Within scalar-relativistic PBE0, an isolated pair of neutral C and Ba atoms (lowest electronic state found, head-on collision, by centre-of-mass energy) (remark: not checked against measurements) is found to have a minimum interatomic separation R<sub>min</sub> in a collision at 1 eV of 1.592 Å, a minimum interatomic separation R<sub>min</sub> in a collision at 3 eV of 1.507 Å, a minimum interatomic separation R<sub>min</sub> in a collision at 10 eV of 1.344 Å, a minimum interatomic separation R<sub>min</sub> in a collision at 30 eV of 1.147 Å, a minimum interatomic separation R<sub>min</sub> in a collision at 100 eV of 0.899 Å and a minimum interatomic separation R<sub>min</sub> in a collision at 300 eV of 0.658 Å.
Within scalar-relativistic LDA, an isolated pair of neutral Ar and Mn atoms (lowest electronic state found, head-on collision, by centre-of-mass energy) (remark: not checked against measurements) is found to have a minimum interatomic separation R<sub>min</sub> in a collision at 1 eV of 2.058 Å, a minimum interatomic separation R<sub>min</sub> in a collision at 3 eV of 1.778 Å, a minimum interatomic separation R<sub>min</sub> in a collision at 10 eV of 1.477 Å, a minimum interatomic separation R<sub>min</sub> in a collision at 30 eV of 1.205 Å, a minimum interatomic separation R<sub>min</sub> in a collision at 100 eV of 0.911 Å and a minimum interatomic separation R<sub>min</sub> in a collision at 300 eV of 0.696 Å.
Within scalar-relativistic Hartree-Fock, an isolated pair of neutral C and Rb atoms (lowest electronic state found, head-on collision, by centre-of-mass energy) (remark: not checked against measurements) is found to have a minimum interatomic separation R<sub>min</sub> in a collision at 1000 eV of 0.3906 Å and a minimum interatomic separation R<sub>min</sub> in a collision at 3000 eV of 0.2419 Å.
the N–Ti pair (neutral atoms, isolated) (lowest electronic state found, head-on collision, by centre-of-mass energy) was studied in scalar-relativistic Hartree-Fock (remark: not checked against measurements), where its minimum interatomic separation R<sub>min</sub> in a collision at 3 eV equals 1.290 Å, its minimum interatomic separation R<sub>min</sub> in a collision at 10 eV equals 1.114 Å, its minimum interatomic separation R<sub>min</sub> in a collision at 30 eV equals 0.933 Å, its minimum interatomic separation R<sub>min</sub> in a collision at 100 eV equals 0.729 Å, its minimum interatomic separation R<sub>min</sub> in a collision at 300 eV equals 0.545 Å and its minimum interatomic separation R<sub>min</sub> in a collision at 1000 eV equals 0.3455 Å.
the Be–Ir pair (neutral atoms, isolated) (lowest electronic state found, head-on collision, by centre-of-mass energy) was studied in scalar-relativistic LDA (remark: not checked against measurements), where its minimum interatomic separation R<sub>min</sub> in a collision at 300 eV equals 0.582 Å, its minimum interatomic separation R<sub>min</sub> in a collision at 1000 eV equals 0.3907 Å and its minimum interatomic separation R<sub>min</sub> in a collision at 3000 eV equals 0.2505 Å.
Within scalar-relativistic LDA, an isolated pair of neutral As and Sn atoms (lowest electronic state found, head-on collision, by centre-of-mass energy) (remark: not checked against measurements) is found to have a minimum interatomic separation R<sub>min</sub> in a collision at 1000 eV of 0.654 Å and a minimum interatomic separation R<sub>min</sub> in a collision at 3000 eV of 0.4656 Å.
Within scalar-relativistic Hartree-Fock, the Br–Mo pair (neutral atoms, isolated) (lowest electronic state found, head-on collision, by centre-of-mass energy) (remark: not checked against measurements) is found to have a minimum interatomic separation R<sub>min</sub> in a collision at 1000 eV of 0.634 Å and a minimum interatomic separation R<sub>min</sub> in a collision at 3000 eV of 0.4568 Å.
Within scalar-relativistic LDA, the He–Xe pair (neutral atoms, isolated) (lowest electronic state found, head-on collision, by centre-of-mass energy) (remark: the same calculation in r2SCAN missed its lab check on noble gases' repulsion below 80 eV) is found to have a minimum interatomic separation R<sub>min</sub> in a collision at 1 eV of 2.085 Å, a minimum interatomic separation R<sub>min</sub> in a collision at 3 eV of 1.768 Å, a minimum interatomic separation R<sub>min</sub> in a collision at 10 eV of 1.381 Å, a minimum interatomic separation R<sub>min</sub> in a collision at 30 eV of 1.021 Å, a minimum interatomic separation R<sub>min</sub> in a collision at 100 eV of 0.714 Å and a minimum interatomic separation R<sub>min</sub> in a collision at 300 eV of 0.4834 Å.
an isolated pair of neutral Sb and Cs atoms (lowest electronic state found, head-on collision, by centre-of-mass energy) was studied in scalar-relativistic r²SCAN (remark: not checked against measurements), where its minimum interatomic separation R<sub>min</sub> in a collision at 1 eV equals 2.495 Å, its minimum interatomic separation R<sub>min</sub> in a collision at 3 eV equals 2.252 Å, its minimum interatomic separation R<sub>min</sub> in a collision at 10 eV equals 1.950 Å, its minimum interatomic separation R<sub>min</sub> in a collision at 30 eV equals 1.653 Å, its minimum interatomic separation R<sub>min</sub> in a collision at 100 eV equals 1.311 Å and its minimum interatomic separation R<sub>min</sub> in a collision at 300 eV equals 1.022 Å.
Within scalar-relativistic LDA, an isolated pair of neutral N and Tc atoms (lowest electronic state found, head-on collision, by centre-of-mass energy) (remark: not checked against measurements) is found to have a minimum interatomic separation R<sub>min</sub> in a collision at 1000 eV of 0.4201 Å and a minimum interatomic separation R<sub>min</sub> in a collision at 3000 eV of 0.2733 Å.
Within scalar-relativistic ωB97M-V, the Ne–Zn pair (neutral atoms, isolated) (lowest electronic state found, head-on collision, by centre-of-mass energy) (remark: not checked against measurements) is found to have a minimum interatomic separation R<sub>min</sub> in a collision at 1000 eV of 0.4181 Å and a minimum interatomic separation R<sub>min</sub> in a collision at 3000 eV of 0.2742 Å.
Within scalar-relativistic CCSD(T), the Mn–Te pair (neutral atoms, isolated) (lowest electronic state found, head-on collision, by centre-of-mass energy) (remark: not checked against measurements) is found to have a minimum interatomic separation R<sub>min</sub> in a collision at 3000 eV of 0.4404 Å.
Within scalar-relativistic MP2, the Co–Cs pair (neutral atoms, isolated) (lowest electronic state found, head-on collision, by centre-of-mass energy) (remark: not checked against measurements) is found to have a minimum interatomic separation R<sub>min</sub> in a collision at 100 eV of 1.083 Å, a minimum interatomic separation R<sub>min</sub> in a collision at 300 eV of 0.864 Å, a minimum interatomic separation R<sub>min</sub> in a collision at 1000 eV of 0.629 Å and a minimum interatomic separation R<sub>min</sub> in a collision at 3000 eV of 0.452 Å.
Within scalar-relativistic r²SCAN, an isolated pair of neutral Sc and Nb atoms (lowest electronic state found, head-on collision, by centre-of-mass energy) (remark: not checked against measurements) is found to have a minimum interatomic separation R<sub>min</sub> in a collision at 1000 eV of 0.572 Å and a minimum interatomic separation R<sub>min</sub> in a collision at 3000 eV of 0.3924 Å.
Within scalar-relativistic CCSD(T), an isolated pair of neutral Be atoms (lowest electronic state found, head-on collision, by centre-of-mass energy) (remark: not checked against measurements) is found to have a minimum interatomic separation R<sub>min</sub> in a collision at 1 eV of 1.785 Å, a minimum interatomic separation R<sub>min</sub> in a collision at 3 eV of 1.489 Å, a minimum interatomic separation R<sub>min</sub> in a collision at 10 eV of 1.077 Å, a minimum interatomic separation R<sub>min</sub> in a collision at 30 eV of 0.697 Å, a minimum interatomic separation R<sub>min</sub> in a collision at 100 eV of 0.4307 Å and a minimum interatomic separation R<sub>min</sub> in a collision at 300 eV of 0.2632 Å.
Within scalar-relativistic LDA, the Mg–Sb pair (neutral atoms, isolated) (lowest electronic state found, head-on collision, by centre-of-mass energy) (remark: not checked against measurements; the basis may hold a barely bound electron too tightly) is found to have a minimum interatomic separation R<sub>min</sub> in a collision at 3000 eV of 0.3542 Å.
Within scalar-relativistic MP2, the Li–Br pair (neutral atoms, isolated) (lowest electronic state found, head-on collision, by centre-of-mass energy) (remark: not checked against measurements) is found to have a minimum interatomic separation R<sub>min</sub> in a collision at 1 eV of 1.457 Å, a minimum interatomic separation R<sub>min</sub> in a collision at 3 eV of 1.385 Å, a minimum interatomic separation R<sub>min</sub> in a collision at 10 eV of 1.219 Å, a minimum interatomic separation R<sub>min</sub> in a collision at 30 eV of 0.972 Å, a minimum interatomic separation R<sub>min</sub> in a collision at 100 eV of 0.680 Å and a minimum interatomic separation R<sub>min</sub> in a collision at 300 eV of 0.4768 Å.
the Co–Ir pair (neutral atoms, isolated) (lowest electronic state found, head-on collision, by centre-of-mass energy) was studied in scalar-relativistic ωB97M-V (remark: not checked against measurements; lacks spin-orbit coupling, which matters here), where its minimum interatomic separation R<sub>min</sub> in a collision at 1 eV equals 1.754 Å, its minimum interatomic separation R<sub>min</sub> in a collision at 3 eV equals 1.668 Å, its minimum interatomic separation R<sub>min</sub> in a collision at 10 eV equals 1.498 Å, its minimum interatomic separation R<sub>min</sub> in a collision at 30 eV equals 1.298 Å and its minimum interatomic separation R<sub>min</sub> in a collision at 100 eV equals 1.066 Å.
Within scalar-relativistic MP2, the Ba–Ta pair (neutral atoms, isolated) (lowest electronic state found, head-on collision, by centre-of-mass energy) (remark: not checked against measurements; lacks spin-orbit coupling, which matters here; less sure, as one determinant describes the pair poorly) is found to have a minimum interatomic separation R<sub>min</sub> in a collision at 1 eV of 2.166 Å and a minimum interatomic separation R<sub>min</sub> in a collision at 3 eV of 2.024 Å.
Within scalar-relativistic LDA, the B–Cl pair (neutral atoms, isolated) (lowest electronic state found, head-on collision, by centre-of-mass energy) (remark: not checked against measurements) is found to have a minimum interatomic separation R<sub>min</sub> in a collision at 1 eV of 1.215 Å, a minimum interatomic separation R<sub>min</sub> in a collision at 3 eV of 1.176 Å, a minimum interatomic separation R<sub>min</sub> in a collision at 10 eV of 1.080 Å, a minimum interatomic separation R<sub>min</sub> in a collision at 30 eV of 0.931 Å, a minimum interatomic separation R<sub>min</sub> in a collision at 100 eV of 0.699 Å and a minimum interatomic separation R<sub>min</sub> in a collision at 300 eV of 0.4675 Å.
Within scalar-relativistic PBE0, an isolated pair of neutral Al and Ga atoms (lowest electronic state found, head-on collision, by centre-of-mass energy) (remark: not checked against measurements) is found to have a minimum interatomic separation R<sub>min</sub> in a collision at 1 eV of 1.845 Å, a minimum interatomic separation R<sub>min</sub> in a collision at 3 eV of 1.710 Å, a minimum interatomic separation R<sub>min</sub> in a collision at 10 eV of 1.468 Å, a minimum interatomic separation R<sub>min</sub> in a collision at 30 eV of 1.186 Å, a minimum interatomic separation R<sub>min</sub> in a collision at 100 eV of 0.898 Å and a minimum interatomic separation R<sub>min</sub> in a collision at 300 eV of 0.684 Å.
the Rb–Cs pair (neutral atoms, isolated) (lowest electronic state found, head-on collision, by centre-of-mass energy) was studied in scalar-relativistic LDA (remark: not checked against measurements), where its minimum interatomic separation R<sub>min</sub> in a collision at 1000 eV equals 0.700 Å and its minimum interatomic separation R<sub>min</sub> in a collision at 3000 eV equals 0.4927 Å.
Within scalar-relativistic LDA, an isolated pair of neutral Sn and Hf atoms (lowest electronic state found, head-on collision, by centre-of-mass energy) (remark: not checked against measurements) is found to have a minimum interatomic separation R<sub>min</sub> in a collision at 300 eV of 0.975 Å, a minimum interatomic separation R<sub>min</sub> in a collision at 1000 eV of 0.733 Å and a minimum interatomic separation R<sub>min</sub> in a collision at 3000 eV of 0.540 Å.
the Re–Bi pair (neutral atoms, isolated) (lowest electronic state found, head-on collision, by centre-of-mass energy) was studied in scalar-relativistic LDA (remark: not checked against measurements; lacks spin-orbit coupling, which matters here), where its minimum interatomic separation R<sub>min</sub> in a collision at 1 eV equals 1.980 Å, its minimum interatomic separation R<sub>min</sub> in a collision at 3 eV equals 1.916 Å, its minimum interatomic separation R<sub>min</sub> in a collision at 10 eV equals 1.777 Å, its minimum interatomic separation R<sub>min</sub> in a collision at 30 eV equals 1.575 Å and its minimum interatomic separation R<sub>min</sub> in a collision at 100 eV equals 1.295 Å.
Within scalar-relativistic CCSD(T), the O–Ta pair (neutral atoms, isolated) (lowest electronic state found, head-on collision, by centre-of-mass energy) (remark: not checked against measurements; lacks spin-orbit coupling, which matters here) is found to have a minimum interatomic separation R<sub>min</sub> in a collision at 1 eV of 1.294 Å, a minimum interatomic separation R<sub>min</sub> in a collision at 3 eV of 1.265 Å, a minimum interatomic separation R<sub>min</sub> in a collision at 10 eV of 1.188 Å, a minimum interatomic separation R<sub>min</sub> in a collision at 30 eV of 1.057 Å and a minimum interatomic separation R<sub>min</sub> in a collision at 100 eV of 0.861 Å.
Within scalar-relativistic PBE0, an isolated pair of neutral Au and Pb atoms (lowest electronic state found, head-on collision, by centre-of-mass energy) (remark: not checked against measurements) is found to have a minimum interatomic separation R<sub>min</sub> in a collision at 300 eV of 1.066 Å, a minimum interatomic separation R<sub>min</sub> in a collision at 1000 eV of 0.808 Å and a minimum interatomic separation R<sub>min</sub> in a collision at 3000 eV of 0.605 Å.
Within scalar-relativistic LDA, the Sc–Rh pair (neutral atoms, isolated) (lowest electronic state found, head-on collision, by centre-of-mass energy) (remark: not checked against measurements) is found to have a minimum interatomic separation R<sub>min</sub> in a collision at 1000 eV of 0.585 Å and a minimum interatomic separation R<sub>min</sub> in a collision at 3000 eV of 0.4018 Å.
Within scalar-relativistic PBE0, the Ne–Ag pair (neutral atoms, isolated) (lowest electronic state found, head-on collision, by centre-of-mass energy) (remark: not checked against measurements) is found to have a minimum interatomic separation R<sub>min</sub> in a collision at 1 eV of 2.042 Å, a minimum interatomic separation R<sub>min</sub> in a collision at 3 eV of 1.752 Å, a minimum interatomic separation R<sub>min</sub> in a collision at 10 eV of 1.464 Å, a minimum interatomic separation R<sub>min</sub> in a collision at 30 eV of 1.217 Å, a minimum interatomic separation R<sub>min</sub> in a collision at 100 eV of 0.944 Å and a minimum interatomic separation R<sub>min</sub> in a collision at 300 eV of 0.705 Å.
Within scalar-relativistic MP2, the Ni–Ag pair (neutral atoms, isolated) (lowest electronic state found, head-on collision, by centre-of-mass energy) (remark: not checked against measurements; less sure, as one determinant describes the pair poorly) is found to have a minimum interatomic separation R<sub>min</sub> in a collision at 30 eV of 1.332 Å.
an isolated pair of neutral Xe and Ba atoms (lowest electronic state found, head-on collision, by centre-of-mass energy) was studied in scalar-relativistic PBE0 (remark: not checked against measurements), where its minimum interatomic separation R<sub>min</sub> in a collision at 1000 eV equals 0.755 Å and its minimum interatomic separation R<sub>min</sub> in a collision at 3000 eV equals 0.539 Å.
Within scalar-relativistic LDA, the Se–Ag pair (neutral atoms, isolated) (lowest electronic state found, head-on collision, by centre-of-mass energy) (remark: not checked against measurements) is found to have a minimum interatomic separation R<sub>min</sub> in a collision at 1 eV of 1.791 Å, a minimum interatomic separation R<sub>min</sub> in a collision at 3 eV of 1.716 Å, a minimum interatomic separation R<sub>min</sub> in a collision at 10 eV of 1.562 Å, a minimum interatomic separation R<sub>min</sub> in a collision at 30 eV of 1.361 Å, a minimum interatomic separation R<sub>min</sub> in a collision at 100 eV of 1.115 Å and a minimum interatomic separation R<sub>min</sub> in a collision at 300 eV of 0.891 Å.
Within scalar-relativistic ωB97M-V, the Ar–Rh pair (neutral atoms, isolated) (lowest electronic state found, head-on collision, by centre-of-mass energy) (remark: not checked against measurements) is found to have a minimum interatomic separation R<sub>min</sub> in a collision at 1000 eV of 0.567 Å and a minimum interatomic separation R<sub>min</sub> in a collision at 3000 eV of 0.3875 Å.